Calculated properties

[r²SCAN] AuPd₂V (#123): cell length a = 2.762 Å, lattice constant c = 7.896 Å, density = 12.70 g/cc, mean nearest-neighbor separation = 2.674 Å, minimum first-shell coordination distance d_min of Au = 2.762 Å, distance from gold to the furthest atom in its first coordination sphere = 2.916 Å
[vdW-DF2] K₂TeCl₄ (#139): E_f = -1.56 eV atom⁻¹
[WC] GaSc₃N₄ (#65), biaxially strained by -0.5% in the (010) plane: theoretical minimum vertical band gap = 0.440 eV
[HSE] Mg₆S₅Se (#12): theoretical electronic band gap = 3.53 eV
[GGA-PBEsol] tin triphosphide (SnP₃) (#25): density = 4.704 g/cc, mean nearest-neighbor separation = 2.460 Å, cell length a = 3.745 Å, b = 5.192 Å, lattice constant c = 3.842 Å, average distance from the P site to the atoms in its nearest-neighbour shell = 2.620 Å [measured: SnP3 (R-3m): density = 4.1 g/cm³ (273 K)]
[HSE] Bi₂MgSrRb₂ (#115), cell parameters taken from Cs₂SrMgBi₂: minimum optical phonon frequency ω_min at the Γ point (imaginary modes negative) = 41.15 1/cm
[GGA-PBEsol] BaAgAuF6 (C2), +6.75% shear strain between [001] and [010] (remark: without LO-TO splitting): top zone-centre optical mode = 588 1/cm
[HSEsol] Ir₂SmGe₂ (#139): total magnetic moment per atom = 1.19 μ_B/atom
[DFT-LDA] SnZrScC (#164): density of states N(E) averaged over approximately E_F ± 0.2 eV = 0.441 states/eV per atom
[GGA-PBEsol] AlRu₅W₂ (#38): volume per atom = 14.0 Å³ per atom
[HSE] AlCuNiTi (#216) (remark: doubtful: it includes the strain energy of another functional's geometry): E_f = -0.50 eV atom⁻¹
[optB88-vdW] Mo₂WNb (#44): volume per atom = 16.5 Å³ per atom
[r²SCAN+D3(BJ)] magnesium hafnate (MgHfO₃) (#148): m_e* = 2.14 m0
[TM] Al₃GaInSb₅ (#44): volume per atom = 29.9 Å³ per atom
[r²SCAN+D3(BJ)] SnHf₂S₄TeSe (#8): minimum first-shell coordination distance d_min of Te = 2.830 Å, distance from tellurium to the furthest atom in its first coordination sphere = 2.955 Å
[GGA-PBEsol] BiCuSrTe₃ (#11): ⟨d⟩ from the Sr site to its 10 NNs = 3.423 Å
[DFT-LDA] Pt₂B (#194): density of states N(E) averaged over approximately E_F ± 0.2 eV = 0.564 states/eV per atom, total-energy difference E − E_Pnnm = 56.92 meV per atom
[HSE06+D3(BJ)] ScBiSe2Cl2 (Cm): volume per atom = 26.5 Å³ per atom
[DFT-LDA] Pb₃Sn₅Si₂ (#8), cell parameters taken from Sn₅Ge₃Si₂: density of states N(E) averaged over approximately E_F ± 0.2 eV = 0.042 states/eV per atom
[HSE] CoPtO₂ delafossite: volume per atom = 10.1 Å³ per atom
[optB88-vdW] AlAsSiSe (P3m1): volume per atom = 24.5 Å³ per atom
[HSE] AlB₅P₅As (#6): volume per atom = 13.2 Å³ per atom
[GGA-PBEsol] Au₂CuTa₄ (#65): θ_D^el = 310.4 K
[GGA-PBEsol] LiScNiSi (F-43m), +2.4% biaxial strain in the (001) plane: energy difference ΔE with respect to the unstrained lattice = 9.643 meV per atom, direction-averaged in-plane stress σ_ip (positive for tension) = 4.913 GPa